{"formula": "O2 adsorbed at the bare WC(0001) surface terminated by W atoms", "case": "adsorbed without dissociation, 1.14/nm²", "xc": "rev-vdW-DF2", "remark": "at best metastable, as a reacted form is lower in r2SCAN+rVV10", "length of the shortest adsorbate-to-surface O-W bond [Å]": 1.87}